{"formula": "ZnBeSi2Sb4", "sg": "I-4", "xc": "r2SCAN", "atomic volume [A^3/atom]": 26.0}
{"formula": "LuSi2NbO8", "sg": "I-4", "xc": "HSE06", "calculated band gap [eV]": 4.27}
{"formula": "ThCa2S4", "sg": "Cmmm", "xc": "r2SCAN+D3(BJ)-ATM", "m_e* [mₑ]": 0.63}
{"formula": "SnCd2Mg", "sg": "P4/mmm", "xc": "r2SCAN", "calculated density [g/cm^3]": 6.758, "average nearest-neighbor distance ⟨d_NN⟩ [Å]": 3.139, "lattice parameter a [Å]": 4.439, "c [Å]": 4.586, "mean distance between the cadmium site and the 12 closest atoms [Å]": 3.174}
{"formula": "ScK2F5", "sg": "P4/mmm", "xc": "PBEsol", "calculated band gap [eV]": 6.42}
{"formula": "Ta2BaAs2O11", "sg": "R-3m", "case": "under biaxial strain of +1.2% in the (11-20) plane", "xc": "PBEsol", "atomic volume [A^3/atom]": 15.7}
{"formula": "Al3GaAs4", "sg": "P-3m1", "xc": "r2SCAN", "DOS near E_F (about ±0.2 eV) [states/eV per atom]": 0.254}
{"formula": "CuNiZr4", "sg": "I422", "xc": "PBEsol", "lowest ω_opt(Γ) (< 0 if imaginary) [cm⁻¹]": 111.2}
{"formula": "GaPOTeSe2", "sg": "P1", "xc": "PBEsol", "K_0 [GPa]": 21}
{"formula": "Ca4N2ClI", "sg": "R-3m", "xc": "GAM", "directionally averaged hole effective mass (harmonic mean) [mₑ]": 0.768, "VRH shear modulus G [GPa]": 31.54, "isotropic Young's modulus in the Voigt–Reuss–Hill (VRH) scheme [GPa]": 78.38, "elastic constant C11 [GPa]": 108.8, "elastic constant C12 [GPa]": 34.93}
{"formula": "PtCr3Hf2", "sg": "R-3m", "xc": "r2SCAN", "remark": "without LO-TO splitting", "top zone-centre optical mode [cm⁻¹]": 315}
{"formula": "Al2InCNO", "sg": "R-3m", "xc": "MACE-MPA-0 (machine-learned potential)", "atomic volume [A^3/atom]": 12.0}
{"formula": "InCu2Co", "sg": "P4/mmm", "xc": "r2SCAN", "remark": "doubtful: the run may have ended in a false, metastable or unconverged electronic or spin state", "DOS near E_F (about ±0.2 eV) [states/eV per atom]": 0.423, "avg. Fermi velocity v_F [10⁵ m/s]": 3.924, "polarization-averaged intraband plasma energy [eV]": 3.885, "ab-plane unscreened plasma frequency [eV]": 4.304, "Drude plasma energy ħω_p along the c axis [eV]": 2.869, "direction-averaged resistivity scaling figure of merit (ρ_0λ) [10⁻¹⁶ Ω m²]": 15.76}
{"formula": "Cu4CaP2", "sg": "R-3m", "xc": "MACE-MPA-0 (machine-learned potential)", "lowest ω_opt(Γ) (< 0 if imaginary) [cm⁻¹]": 95.10}
{"formula": "Ti2CoGa", "sg": "F-43m", "xc": "HSE06", "remark": "doubtful", "magnetic moment per atom [Bohr magnetons per atom]": 0.51}
{"formula": "Ag8Zr3Hf", "sg": "Immm", "xc": "HSE06", "calculated band gap [eV]": 0.00}